DFT results

PBEsol+SOC gives rhombohedral UCdNAs in R-3m (remark: doubtful) a density of states within about 0.2 eV of the Fermi level of 1.161 states/eV per atom, a largest spin moment on one atom of 0.666 μB and a largest orbital moment on one atom, in size of 0.994 μB.

r2SCAN+D3(BJ)-ATM predicts that monoclinic TaAu5 in C2/m (+1.5% biaxial strain parallel to (001)) has a density of states within about 0.2 eV of the Fermi level of 0.436 states/eV per atom, an energy relative to the unstrained cell of 4.172 meV/atom and a mean in-plane stress, positive in tension of 2.572 GPa.

PBEsol+SOC predicts that cubic Y3TiO in Pm-3m (remark: doubtful: the run may have ended in a false, metastable or unconverged electronic or spin state) has a density of states within about 0.2 eV of the Fermi level of 1.503 states/eV per atom and a largest spin moment on one atom of 0.002 μB.

PBEsol predicts that monoclinic Sn2Si3C3 in Pm has a density of states within about 0.2 eV of the Fermi level of 0.192 states/eV per atom.

vdW-DF3-opt1 predicts that cubic ZrPdAuSn in F-43m has a density of states within about 0.2 eV of the Fermi level of 0.409 states/eV per atom and a mean Fermi velocity of 6.127 10⁵ m/s.

MS1 gives Au2PSe4 in I-42m a density of states within about 0.2 eV of the Fermi level of 0.695 states/eV per atom.

optB88-vdW gives orthorhombic YNi4Si in Cmmm a density of states within about 0.2 eV of the Fermi level of 0.592 states/eV per atom.

r2SCAN+rVV10 gives cubic VFe4Pd in F-43m (constrained to the NbFe4Pd lattice) (remark: doubtful) a density of states within about 0.2 eV of the Fermi level of 0.597 states/eV per atom, a spin polarisation near the Fermi level of -56.37 % and a largest spin moment on one atom of 2.774 μB.

HSE06 predicts that monoclinic Ag6Al in C2/m has a density of states within about 0.2 eV of the Fermi level of 0.238 states/eV per atom.

PBEsol gives monoclinic Au2Ag5 in C2/m a density of states within about 0.2 eV of the Fermi level of 0.258 states/eV per atom, a shear modulus (Hill average) of 32.90 GPa, a Young's modulus (Hill average) of 91.24 GPa, a Poisson's ratio (Hill average) of 0.387, a longitudinal speed of sound in a polycrystal of 3.668 km/s and a transverse speed of sound in a polycrystal of 1.576 km/s.

MS2 gives cubic CaAuCu4 in F-43m a density of states within about 0.2 eV of the Fermi level of 0.467 states/eV per atom.

LDA predicts that hexagonal AuInSn in P63mc has a density of states within about 0.2 eV of the Fermi level of 0.432 states/eV per atom.

r2SCAN gives C15 TiCo2 in Fd-3m (+3% biaxial strain in the (110) plane, other dimensions held) a density of states within about 0.2 eV of the Fermi level of 1.450 states/eV per atom, an energy relative to the unstrained cell of 33.30 meV/atom and a mean in-plane stress, positive in tension of 13.76 GPa.

WC predicts that MnP-type PdSn has a density of states within about 0.2 eV of the Fermi level of 0.239 states/eV per atom.

MS1 predicts that rutile RuO2 (+3% biaxial strain parallel to (110)) has a density of states within about 0.2 eV of the Fermi level of 0.424 states/eV per atom, an energy relative to the unstrained cell of 35.67 meV/atom and a mean in-plane stress, positive in tension of 17.68 GPa.

rSCAN gives cubic AuBiIn in F-43m a density of states within about 0.2 eV of the Fermi level of 0.582 states/eV per atom and a mean Fermi velocity of 8.343 10⁵ m/s.

LDA gives tetragonal Mo2Ag2Cu in I4mm (+1.6% uniaxial deformation along [001]) a density of states within about 0.2 eV of the Fermi level of 0.713 states/eV per atom.

PBEsol gives tetragonal Sc2SiSe in P4/mmm a density of states within about 0.2 eV of the Fermi level of 0.249 states/eV per atom, a mean Fermi velocity of 4.904 10⁵ m/s, a Drude plasma energy (mean over directions) of 3.245 eV, a Drude plasma energy (in the basal plane) of 3.148 eV, a Drude plasma energy (along c) of 3.433 eV and a resistivity times mean free path, ρλ (mean over directions) of 27.02 10⁻¹⁶ Ω m².

r2SCAN-L gives PtNiCuAl3 in P4mm a density of states within about 0.2 eV of the Fermi level of 0.300 states/eV per atom.

r2SCAN predicts that ThCr2Si2-type ScCo2Si2 has a density of states within about 0.2 eV of the Fermi level of 0.419 states/eV per atom, a Drude plasma energy (mean over directions) of 4.156 eV, a Drude plasma energy (in the basal plane) of 3.554 eV, a Drude plasma energy (along c) of 5.152 eV, a resistivity times mean free path, ρλ (mean over directions) of 14.37 10⁻¹⁶ Ω m² and a resistivity times mean free path, ρλ (in the basal plane) of 17.67 10⁻¹⁶ Ω m².

HISS gives orthorhombic TaVNi6 in Cmmm (+3% uniaxial deformation along [100]) a density of states within about 0.2 eV of the Fermi level of 0.291 states/eV per atom, an energy relative to the unstrained cell of 9.186 meV/atom and a uniaxial stress, positive in tension of 8.709 GPa.

GFN1-xTB (tight binding) predicts that Ge9C in R3m (+0.8% uniaxial strain along [0001]) has a density of states within about 0.2 eV of the Fermi level of 0.123 states/eV per atom, an energy relative to the unstrained cell of 0.467 meV/atom and a uniaxial stress, positive in tension of 0.907 GPa.

HSE06 gives rhombohedral CdSn2As2 in R-3m (+4.5% [11-20]/[1-100] shear strain) a density of states within about 0.2 eV of the Fermi level of 0.250 states/eV per atom, an energy relative to the unstrained cell of 4.319 meV/atom and a shear stress of 1.300 GPa.

optB86b-vdW gives Mn5Ge in Cmmm a density of states within about 0.2 eV of the Fermi level of 1.121 states/eV per atom, a spin polarisation near the Fermi level of 9.24 % and a largest spin moment on one atom of 2.442 μB.